{"compound": "wz-Al0.67Sc0.33N with Hf and compensating vacancies on 12.5% and 4.17% of the cation lattice sites, respectively", "system": "zero pressure, one Al24Sc16Hf6N48 SQS", "method": "hybrid DFT (HSE06)", "longitudinal acoustic velocity along c (open circuit) [km s⁻¹]": 7.22}
{"compound": "reaction Cu(dmap)2* → Cu(CH3N(CH3)CH2C(CH3)O)(dmap)* + H* on Al-terminated θ-CuAl2(001) precovered with 15.9 Al per nm²", "system": "1.83 nm² cell, dmap: 1-dimethylamino-2-propoxide", "method": "rev-vdW-DF2", "remark": "this method missed its lab check on clean surfaces' barriers", "E_TS relative to the gas-phase reactant [eV]": -2.83, "transition-state energy relative to that on the clean surface, both referenced to the gas phase [eV]": 0.51}
{"compound": "monoclinic HfO2", "space_group": "P21/c", "system": "native O interstitial (O_i), C1-symmetric defect with net charge +2", "method": "RPBE at r2SCAN's lattice", "mean O–O distance (defect O to 2 neighbours) [Å]": 1.507}
{"compound": "vapor-phase conversion of MoI4 into MoHClI4 via HCl oxidative addition", "method": "ωB97M-V//ωB97X-D3(BJ)", "Eckart tunnelling correction κ at 100 °C for the highest transition state in the singlet channel": 1.3, "Eckart tunnelling correction κ at 200 °C for the highest transition state in the singlet channel": 1.1, "Eckart tunnelling correction κ at 300 °C for the highest transition state in the singlet channel": 1.1, "Eckart tunnelling correction κ at 400 °C for the highest transition state in the singlet channel": 1.1}